DFT results

5-atom iridium nucleus on the clean RuO2(110) surface, lowest total energy among the structures sampled, no cluster-surface reaction; RPBE (remark: the same calculation in r2SCAN+rVV10 missed its lab check; the slab's magnetism may be an artefact); energy per metal atom referenced to the bulk phase of the metal: 1.55 eV; Eb = (E_slab + n E_atom − E_cluster/slab)/n: 4.98 eV